Ag-Au compound Ag4Au9 [Fm-3m]
functional: r²SCAN
heat of formation: 0.0 eV per atom

Heusler Ni2ZnGe
functional: HSE06
heat of formation: -0.3 eV per atom

MgZnGeSeBrCl3 [Pm]
functional: r²SCAN
heat of formation: -1.3 eV per atom

Ta49As6Se17 [P1]
functional: r2SCAN+rVV10
heat of formation: -0.5 eV per atom

Zr25Pd3Ge12 [I4/mcm]
functional: r²SCAN
heat of formation: -0.7 eV per atom

LiMg2Al2VO8 [Imm2]
functional: r2SCAN+U
heat of formation: -2.7 eV per atom

NaTaW2N4 (sodium tantalum tungsten nitride) [R-3m]
functional: r2SCAN+rVV10
heat of formation: -0.8 eV per atom

MgGaAlO4 (magnesium gallium aluminum oxide) [Imma]
functional: r²SCAN
heat of formation: -2.8 eV per atom

Co5Cu3Al8 [Pm-3m]
functional: r²SCAN
heat of formation: -0.4 eV per atom

Ca16SmCu31O64 (calcium samarium copper oxide) [P-1]
functional: r²SCAN
heat of formation: -1.5 eV per atom

Bi7Cu8TcO8Se8 [P4mm]
functional: r²SCAN
heat of formation: -0.7 eV per atom

NaYSiO4 [Pnma]
functional: r²SCAN
heat of formation: -3.2 eV per atom

K-Mg-Sn compound K2MgSn [P63/mmc]
functional: r²SCAN
heat of formation: -0.2 eV per atom

Na4Pt5H2 (sodium platinum hydride) [P4/mnc]
functional: r2SCAN+rVV10
heat of formation: -0.1 eV per atom

ordered CsTe0.5Se1.5 [P21/c]
functional: r2SCAN+rVV10
heat of formation: -0.9 eV per atom

Cs7Fe8Ge15O44(AsO4) [P1]
functional: r2SCAN+U
heat of formation: -1.9 eV per atom

Ir2Pt2Zn [R-3m]
functional: LDA
heat of formation: -0.2 eV per atom

Li2ZnTi3O8 (lithium zinc titanium oxide) [P213]
functional: PBEsol
heat of formation: -2.7 eV per atom

Ag2ZnO4 (silver zinc oxide) [Fddd]
functional: r²SCAN
heat of formation: -0.4 eV per atom

MgTiN2 (magnesium titanium nitride) [Pmma], no spin
functional: r²SCAN
heat of formation: -1.5 eV per atom

Ge3N4 [P-6]
functional: r²SCAN
heat of formation: 0.0 eV per atom
experiment: Ge3N4 (phase not stated): formation enthalpy -15.7 kcal/mol (298 K)

Mg-In compound MgIn4 [I4/mmm]
functional: r2SCAN+rVV10
heat of formation: 0.0 eV per atom

NbSCl [P63mc]
functional: HSE06+D3
heat of formation: -1.4 eV per atom

K3BiO3 [P213]
functional: r²SCAN
heat of formation: -1.5 eV per atom